First-principles data

- Ta(NtBu)(NEt2)3 adsorbed on fluorinated rutile SnO2(110), with 4.7 terminal F and 4.7 bridging F per nm², adsorbed without dissociation, 0.58/nm²: r2SCAN+rVV10 (remark: the gap nearly closes, so it's sensitive to the cell and method) adsorption energy contribution from nonlocal vdW correlation -1.08 eV
- F2 on clean Ni(111), coverage 1.20 per nm², reacted: split into 2 × F (on Ni), 1 F-F bond opened: r2SCAN+rVV10 adsorption energy contribution from nonlocal vdW correlation -0.16 eV